crystal	symmetry	case	method	volume per atom [Å³ per atom]
In₈Te₃Se₃S₂	P3m1, no. 156	uniaxial [11̄00] strain of +2.4%	PET-OMat-S+D3(BJ) (machine-learned potential)	31
K₂ClBr	P4/mmm, no. 123	-	SCAN	33
NaRb₃H₄	Pmmm, no. 47	uniaxial [010] strain of +1%	GGA-PBE	24
In₂GaYN₄	Pm, no. 6	6 GPa	r²SCAN	14